Simulation summary

monoclinic Ba2Ca2Zn2AsPBi2 in Cm
functional: DFT (r2SCAN)
orientationally averaged effective hole mass (harmonic average): 0.158 mₑ

rhombohedral Rb3K2LiP2 in R-3m
functional: DFT (r2SCAN)
remark: doubtful
orientationally averaged effective hole mass (harmonic average): 1.774 mₑ

triclinic C6H16Al2Cl4N2 in P-1
functional: r2SCAN+D3(BJ)
orientationally averaged effective hole mass (harmonic average): 2.949 mₑ

monoclinic GeSn3O8 in P2/m
functional: DFT-LDA
orientationally averaged effective hole mass (harmonic average): 1.437 mₑ